First-principles data

DFT (PBEsol) predicts that BaLaCa2Pt in P4/mmm (on the lattice of BaSrCa2Pt) has a mean nearest-neighbor separation of 3.113 Å and an average distance from the La site to its 2 nearest neighbors of 2.968 Å.